Calculated properties

Task: estimate the r²SCAN result for Y5Si2Bi (I4/mcm).
Answer: Curie point 154 K

Task: estimate the r²SCAN result for FeSm2BaS5 (I4/mcm).
Answer: total magnetic moment μ_tot excluding 4f electrons 4 μB per formula unit and magnetization excluding 4f moments 0.23 T

Q: What does r2SCAN+rVV10 give for the interface between Sb(0001) and CoSi2(110) (fluorite structure)?
A: The min(W_sep, 2γ_metal) is 0.67 J/m².

Task: estimate the r²SCAN result for Hg2AsP2Cl (C2/c).
Answer: zz component of the Hg electric-field-gradient tensor in its principal axis system -53.9 ×10²¹ V/m², η_Q(Hg) 0.21, modulus of the mercury nuclear quadrupole coupling e²Qq/h 505 MHz and highest NQR transition frequency for Hg 254 MHz

Task: estimate the r2SCAN+SOC result for Heusler GaMnRu2 (Fm-3m).
Answer: MCA constant -0.15 MJ/m³ and MAE -0.050 meV per magnetic atom

Task: estimate the r²SCAN result for NpAs (Fm-3m).
Answer: plasma frequency ω_p 1.73 eV, Fermi velocity v_F (rms) 4.74 ×10⁵ m/s, figure of merit ρ_0λ 79.3 ×10⁻¹⁶ Ω m² and spin polarisation of the current -7 %

Q: What does GW (G0W0 from r2SCAN) give for Lu4Sr3O9 (R3)?
A: The calculated E_g is 5.64 eV.

Q: What does r2SCAN+SOC give for Be12Mn (I4/mmm)?
A: The orbital moment of Mn for c-axis magnetisation is 0.010 μB and the orbital moment per Mn atom (M ∥ a) is 0.015 μB.

Task: estimate the r2SCAN with HSE06 band edges result for manganese substituting for palladium (Mn_Pd) in Pd2La2O5 (P42/m) (at the chemical potential limit most favorable to the defect).
Answer: formation energy ΔE_f with the Fermi level at the center of the bandgap 1.01 eV

Q: What does r²SCAN give for In2ZnBa6 (P42/mnm)?
A: The zz component of the Zn electric-field-gradient tensor in its principal axis system is 2.94 ×10²¹ V/m², the η_Q(Zn) is 0.88, the modulus of the zinc nuclear quadrupole coupling e²Qq/h is 8.67 MHz, the highest NQR transition frequency for Zn is 2.34 MHz, the zz component of the In electric-field-gradient tensor in its principal axis system is -4.04 ×10²¹ V/m² and the η_Q(In) is 0.20.

Q: What does HSE06+SOC give for InP1−xSbx (x = 0.625)/InxGa1−xSb (x = 0.5625), (001) orientation, at the in-plane lattice constant of InAs0.375Sb0.625?
A: The CBO (In0.5625Ga0.4375Sb − InP0.375Sb0.625) is 0.129 eV and the calculated band gap of InP0.375Sb0.625 is 0.193 eV.

Task: estimate the r²SCAN result for Sn2Ca5As (I4/mcm).
Answer: occupation n_5s per Sn atom 1.6, mean energy of the filled tin 5s states measured from the valence band edge -7.05 eV, occupation n_5p per Sn atom 4.1, mean energy of the filled tin 5p states measured from the valence band edge -1.56 eV, occupation n_4s per As atom 1.8 and mean energy of the filled arsenic 4s states measured from the valence band edge -10.13 eV